Computed values

HSE06 on r2SCAN geometries predicts that an O atom (bonded to 2 In and 1 Zn; to 2 In and 2 Zn without the defect; 2.78 Å from the defect) at interstitial H (charge -1; as a hydroxyl; nearest metals Ga at 2.4 Å, In at 2.5 Å, Ga at 2.5 Å, Zn at 2.6 Å and Zn at 2.6 Å) in amorphous In-Ga-Zn oxide (In:Ga:Zn = 5:1:6) (remark: such values missed their lab check; a learned potential made the glass; it may ionize in a larger cell; metals trap two of the electrons, and in HSE06 such forms are almost never as stable as charge +1; includes a lasting rearrangement of the glass) has an oxygen-17 quadrupolar coupling C_Q of 5.10 MHz.

TASK gives Si-for-Ga substitution near the interface of pseudomorphic Al₀.₂₅Ga₀.₇₅N on GaN(0001) (3.6 Å deep in GaN, interface 1, Ga-face (0001) GaN/Al₀.₂₅Ga₀.₇₅N) (remark: one site in one model; shallow levels aren't counted) a stable charge state for EF from EV to EC in GaN of 1 e.